First-principles data

Q: What does rev-vdW-DF2 give for breakdown of Al(C₂H₅)₂F already adsorbed on Al/Ru-terminated RuAl(110) into Al(C₂H₅)F* and C₂H₅* (remark: this method missed its lab check)?
A: The energy barrier for the surface reaction from the adsorbed initial state is 0.07 eV and the energy of the activated complex relative to the reactant in the gas phase is -1.97 eV.